Computed values

According to GGA-PBEsol, rhombohedral Sn₄S₇O (R3) (remark: doubtful) has an optical extinction coefficient at a wavelength of 589 nm of 1.986.
According to HSE06, orthorhombic intermetallic FeRuAl₆ (Pmn2₁) (remark: doubtful: two programs disagree under PBEsol) has an optical extinction coefficient at a wavelength of 589 nm of 1.223 and a 193 nm refractive index of 1.639.
According to GGA-PBEsol, tetragonal TaNb₂Ge₂ (tantalum niobium germanide) (P4/mbm) (remark: doubtful: two programs disagree under PBEsol) has an optical extinction coefficient at a wavelength of 589 nm of 3.120.
According to r²SCAN, orthorhombic VSe (vanadium monoselenide) (Pnma) (remark: doubtful: two programs disagree under PBEsol) has an optical extinction coefficient at a wavelength of 589 nm of 2.508.
At the GGA-PBEsol level, tetragonal intermetallic Pd₃Al (P4/mbm) (remark: doubtful) shows an optical extinction coefficient at a wavelength of 589 nm of 4.088 and a 193 nm refractive index of 1.456.
At the GGA-PBEsol level, the point defect O_N (next to 3 In and 1 Sc) in trigonal Sc₂In₃AlN₆ (scandium indium aluminum nitride) (P31m) (O doping level: 5.56%) (remark: doubtful) shows an optical extinction coefficient at a wavelength of 589 nm of 0.062.
At the HSE06 level, orthorhombic Zn₃Cd₅SeTe₇ (Pmm2) (remark: doubtful) shows an optical extinction coefficient at a wavelength of 589 nm of 0.170, a 193 nm refractive index of 1.947 and an optical extinction coefficient at a wavelength of 193 nm of 1.976.
At the HSE06 level, Sn4SO7 (R3) (remark: doubtful) shows an optical extinction coefficient at a wavelength of 589 nm of 0.246.